Crystal  Space group  System  Method  Remark  Isotropic ²³Na hyperfine coupling a [MHz]  Axial ²³Na hyperfine coupling b (A∥ = a + 2b) [MHz]
tetragonal TiSrO$_3$  -  Na–Na defect pair (Na$_\text{Sr}$–Na$_\text{Sr}$), charge -1, spin 1/2, about C1 symmetry, nucleus: Na with 8 O at 2.54 to 2.85 Å, part of the defect, 2.83 Å from the atom with the most spin  r²SCAN on HSE06 geometries  this charge is never the stable one; some of the distortion may be the host's own; the isotropic part lacks core polarization  -2.11  0.59
α-quartz SiO2  P3221  Al on Si's site next to interstitial Na, charge -1, spin 1/2, about C1 symmetry, nucleus: Na with 6 O at 2.19 to 2.43 Å, part of the defect, 2.7 Å from the atom with the most spin  DFT-HSE06  this charge is never the stable one; the isotropic part lacks core polarization  8.53  0.46